Calculated properties

We ran r2SCAN+rVV10 on Zn2GeO4 [R-3] and found that its formation enthalpy is -1.77 eV/atom.
We ran r2SCAN+U on LuWO4 [P-1] (no spin) and found that its formation enthalpy is -2.86 eV/atom.
When TmAgO2 [R-3m] is calculated with HSE06 hybrid DFT, the formation enthalpy is -2.42 eV/atom.
When RaTi2O5 [C2] is calculated with r2SCAN meta-GGA, the formation enthalpy is -3.33 eV/atom.
We ran r2SCAN+U+rVV10 on TiSn2O6 [P42/mnm] and found that its formation enthalpy is -2.40 eV/atom.
When PtGeTe [P213] is calculated with r2SCAN meta-GGA, the formation enthalpy is -0.48 eV/atom.
We ran r2SCANh on Li2ZnGeO4 (lithium zinc germanate) [Pmn21] and found that its formation enthalpy is -2.06 eV/atom.
We ran HSE06+D3 on Bi2CaO4 [C2/m] and found that its formation enthalpy is -1.74 eV/atom.